Task: estimate the transition-state theory on rev-vdW-DF2//r2SCAN+rVV10 result for the etch step (*O)(*Si)(*SiH)SiF + HF(g) → (*O)(*Si)SiF2 + *SiH2 (HF breaking the Si-Si dimer bond; O inserted in one of its back bonds) on silicon (100)-(2×1) with a single hydrogen on each dimer atom (cell area 1.18 nm²) (remark: r2SCAN+rVV10 missed its lab check on barriers).
Answer: common logarithm of the reaction frequency per free site in s⁻¹ at 25 °C, gas supplied at 1 Torr -14.5, common logarithm of the reaction frequency per free site in s⁻¹ at 250 °C, gas supplied at 1 Torr -6.9, common logarithm of the reaction frequency per free site in s⁻¹ at 600 °C, gas supplied at 1 Torr -2.8, log10 k (k in s⁻¹) at 25 °C, starting from the adsorbed state -10.0, log10 k (k in s⁻¹) at 250 °C, starting from the adsorbed state -0.4 and log10 k (k in s⁻¹) at 600 °C, starting from the adsorbed state 4.7

Task: estimate the transition-state theory on HSE06-D3(BJ)//r2SCAN+rVV10 result for the etch step (*O)3Si(SH) + H2O(g) → (*O)3Si(OH) + H2S(g) (H2O replacing SH) on α-cristobalite SiO2(101) with 4.9 single silanols per nm² (1.63 nm² cell) (remark: r2SCAN+rVV10 missed its lab check on barriers; a higher saddle may lie on the way).
Answer: decadic logarithm of the barrier-crossing frequency per vacant site in s⁻¹ from the gas at 1 Torr and 250 °C -4.7, decadic logarithm of the barrier-crossing frequency per vacant site in s⁻¹ from the gas at 1 Torr and 600 °C -2.0, log₁₀ of the surface reaction rate constant k (s⁻¹) from the adsorbed state at 25 °C -10.2, log₁₀ of the surface reaction rate constant k (s⁻¹) from the adsorbed state at 250 °C -0.5 and log₁₀ of the surface reaction rate constant k (s⁻¹) from the adsorbed state at 600 °C 4.7

Task: estimate the transition-state theory on RPBE//r2SCAN+rVV10 result for the reaction SiH4(g) → SiH3* + H* (dissociative adsorption; SiH3 goes to the Ge atom and H to the Si atom) at neighbouring atoms of two dimers in one row (bare Si and bare Ge) on clean Si(001)-2×1 (2.36 nm² cell) (remark: r2SCAN+rVV10 missed its lab check on barriers; a state with two lone dangling bonds may have a lower, spin-polarized form).
Answer: log10 of the number of barrier crossings per second per free site from the gas at 1 Torr, 400 °C -1.6, log10 of the number of barrier crossings per second per free site from the gas at 1 Torr, 600 °C -0.5, log10 of the number of barrier crossings per second per free site from the gas at 1 Torr, 800 °C 0.2 and log10 of the number of barrier crossings per second per free site from the gas at 1 Torr, 1000 °C 0.8

Q: What does transition-state theory on RPBE//r2SCAN+rVV10 give for the reaction N-H* + HfI4 → N-HfI3* + HI (first ligand exchange) on β-Si3N4(0001) surface with 6.0 NH2/nm² and 6.0 NH/nm² (surface supercell of 1.50 nm²) (remark: r2SCAN+rVV10 missed its lab check on barriers; a lower path may exist; the products lie above the transition state)?
A: The log10 of the number of barrier crossings per second per free site from the gas at 1 Torr, 200 °C is -12.8, the log10 of the number of barrier crossings per second per free site from the gas at 1 Torr, 300 °C is -10.8 and the log10 of the number of barrier crossings per second per free site from the gas at 1 Torr, 400 °C is -9.4.

Q: What does transition-state theory on HSE06-D3(BJ)//r2SCAN+rVV10 with a CCSD(T) cluster correction give for the etch step (*Ge)SiHF2 + HCl(g) → *GeH + SiHClF2(g) (HCl breaking the last Si-Ge back bond) on Ge(111), with one H on each top Ge atom (1.25 nm² cell) (remark: r2SCAN+rVV10 missed its lab check on barriers)?
A: The decadic logarithm of the barrier-crossing frequency per vacant site in s⁻¹ from the gas at 1 Torr and 25 °C is -22.0, the decadic logarithm of the barrier-crossing frequency per vacant site in s⁻¹ from the gas at 1 Torr and 250 °C is -11.6, the decadic logarithm of the barrier-crossing frequency per vacant site in s⁻¹ from the gas at 1 Torr and 600 °C is -6.0, the log₁₀ of the surface reaction rate constant k (s⁻¹) from the adsorbed state at 25 °C is -15.7 and the log₁₀ of the surface reaction rate constant k (s⁻¹) from the adsorbed state at 250 °C is -4.2.